DFT results

[r2SCAN meta-GGA] Pb segregated at the Σ5 (310)[001] symmetric tilt grain boundary in fcc Au, solute swapped for an Au atom 1.4 Å from the plane of the boundary, one per 0.54 nm² of boundary area (remark: this method missed its lab check): segregation energy from a substitutional site in bulk Au (negative if bound) = -0.95 eV